Computed values

r2SCAN meta-GGA gives an interstitial O2 molecule in a-InGaZnO of composition In:Ga:Zn = 3:1:1 (at a site beside a void where it rests at charge 0 as a triplet O2 molecule, with O bonded to no metal, and O bonded to no metal) (remark: a learned potential made the glass; not checked against measurements, and a related check on crystals missed; one site in one model) a (0/2-) thermodynamic transition level below the conduction band edge of -0.08 eV, a (0/-) thermodynamic transition level below the conduction band edge of -0.22 eV and a (-/2-) thermodynamic transition level below the conduction band edge of 0.05 eV. HISS predicts that the O-site Cl dopant in low-density a-InGaZnO4 (5.24 g/cc) (at an O site originally bonded to Ga at 1.86 Å, Ga at 1.90 Å, Zn at 2.03 Å, Zn at 2.27 Å) (remark: a learned potential made the glass; not checked against measurements; one site in one model; the ion has left its site, so it's more like an interstitial near a neutral vacancy; a lower form of another sort isn't counted) has a (+/-) thermodynamic transition level below the conduction band edge of 0.02 eV. HSE06 (relaxed in HSE06) predicts that the O-site Cl dopant in amorphous InGaZnO (In/Ga/Zn = 4/1/1) (at an O site originally bonded to Zn at 2.02 Å, In at 2.16 Å, In at 2.16 Å, In at 2.39 Å) (remark: a learned potential made the glass; not checked against measurements; one site in one model) has a (+/-) thermodynamic transition level below the conduction band edge of -0.89 eV. HISS gives amorphous indium gallium zinc oxide (In:Ga:Zn = 1:2:1 in atomic ratio) with interstitial oxygen (at a site where it rests at charge 0 as a peroxide ion, with O bonded to Zn at 2.03 Å, In at 2.17 Å, and O bonded to In at 2.18 Å, In at 2.25 Å, In at 2.52 Å) (remark: a learned potential made the glass; not checked against measurements, and a related check on crystals missed; one site in one model) a (0/2-) thermodynamic transition level below the conduction band edge of 1.90 eV and a (0/2-) thermodynamic transition level above the valence band edge of 1.73 eV.